First-principles data

At the r2SCAN+rVV10 level, monoclinic Br2NbO (No. 5) shows an average electron effective mass of 1.01 mₑ.
At the DFT (r2SCAN) level, orthorhombic Ag2BaGeSe4 (No. 23) shows an average electron effective mass of 0.45 mₑ.
According to r2SCAN+rVV10, orthorhombic Ca3In2P4 (No. 58) has an average electron effective mass of 0.41 mₑ.
According to r2SCAN+rVV10, orthorhombic AlCdSbSe (No. 31) has an average electron effective mass of 0.12 mₑ.